First-principles data

Calculations on a N_O center in monoclinic ZrO2 in P2_1/c (charge +2, spin 1/2, on the O site with 3 Zr at a mean 2.09 Å, about C1 symmetry, nucleus: Zr with 7 O at 2.03 to 2.29 Å, 3.12 Å from the atom with the most spin) with r2SCAN on HSE06 geometries yield a quadrupole coupling eQVzz/h of ⁹¹Zr of -33.6 MHz and a net spin on the atom (in its Voronoi cell) of 0.012 electrons.